Task: estimate the r2SCAN result for Sc2SiBSe (P63/mmc) (spin-orbit: if heavy).
Answer: minimum over directions of the phonon-limited resistivity ρ at 300 K (r2SCAN, with SOC correction if any) 16.86 μΩ·cm, maximum-to-minimum directional resistivity ratio from r2SCAN with any spin-orbit coupling correction 5.16, ρ$_{ph}$(77 K) from Ziman's resistivity formula 1.85 μΩ·cm, phonon-limited TCR at 300 K (r2SCAN, including any SOC correction) 0.430 % per K, Drude relaxation time at 300 K (r2SCAN, with any spin-orbit correction) 13.6 fs and plasma frequency (r2SCAN, with any SOC correction) 3.95 eV

Q: What does Meep, on r2SCAN+rVV10 give for Al5Se8 (R-3m)?
A: The dense L/S contrast of the mask is 97.6 % and the mask's best-focus shift between two pitches is 5.4 nm.

Q: What does HSE06 give for BaPtF4 (I4/mcm)?
A: The calculated energy band gap is 4.24 eV.

Task: estimate the r2SCAN result for the hexagonal GaInO$_{3}$ (10$\bar{1}$2) surface (P6$_{3}$/mmc).
Answer: surface energy per unit area 1.42 J/m2

Task: estimate the r2SCAN result for TiRu$_{2}$Ge (P6$_{3}$/mmc).
Answer: density 8.83 g/cm^3, energy above the convex hull of competing phases 437 meV/atom, atomization energy per atom 5.62 eV per atom and DOS(E$_{F}$) 1.07 per eV per atom

Q: What does r2SCAN+rVV10 give for BiSb$_{2}$Te (R3m)?
A: The ω$_{p}$,a is 8.70 eV, the b-axis plasma frequency is 8.70 eV, the plasma frequency ω$_{p}$ along c is 9.00 eV and the maximum directional plasma frequency ω$_{p}$,max is 9.00 eV.

Q: What does r2SCAN give for Hg2BeTe3 (Imm2)?
A: The net magnetic moment μ is 0.00 μB per atom.

Q: What does r2SCAN give for Cu$_{2}$Sc$_{2}$Si$_{3}$ (Cmcm)?
A: The modulus of rigidity (G) is 85 GPa and the Young's modulus E is 207 GPa.

Task: estimate the r2SCAN result for CaBeBCN (Fmmm).
Answer: volume 10.6 A^3/atom

Task: estimate the r2SCAN result for Sn$_{9}$Ga$_{2}$Dy$_{5}$ (Immm).
Answer: density 8.39 g/cm^3, energy above the convex hull of competing phases 52 meV/atom and DOS(E$_{F}$) 0.37 per eV per atom

Task: estimate the HSE06 with spin-orbit coupling where it matters, at 300 K result for AlBeB (F$\bar{4}$3m).
Answer: electron density-of-states effective mass (HSE06) 0.63 mₑ

Q: What does r2SCAN give for wurtz-stannite MgCu$_{2}$SiSe$_{4}$?
A: The density is 4.68 g/cm^3, the energy above the convex hull of competing phases is 14 meV/atom and the atomization energy per atom is 3.68 eV per atom.
In experiments on it, the density is 4.676 g/cm³ (orthorhombic, single crystal, calculated from X-ray cell).

Task: estimate the PBEsol result for NdPrTe$_{2}$ (R$\bar{3}$m).
Answer: PBEsol band gap excluding f states (at the Hubbard-I valence) 0.0 eV

Task: estimate the r2SCAN+U result for AlMnBO$_{4}$ (Pnma).
Answer: modulus of rigidity (G) 90 GPa and Young's modulus E 232 GPa

Task: estimate the r2SCAN+rVV10 result for the (120) surface of thionyl fluoride (SOF$_{2}$) (Pca2$_{1}$).
Answer: surface energy per unit area 0.12 J/m2

Q: What does r2SCAN give for HfBeSiO$_{5}$ (P1)?
A: The density is 5.62 g/cm^3, the energy above the convex hull of competing phases is 210 meV/atom and the atomization energy per atom is 6.75 eV per atom.